ordered In$_{0.5}$Ga$_{0.5}$P (P3m1), uniaxial strain ε = -0.75% along [1$\bar{1}$00]
functional: DFT-HSE06
computed smallest valence-to-conduction band gap at the same k-point: 1.477 eV
measured: unstrained In0.5Ga0.5P (alloy, F-43m): band gap = 1.9 eV (298 K, direct, random alloy (disordered Ga/In))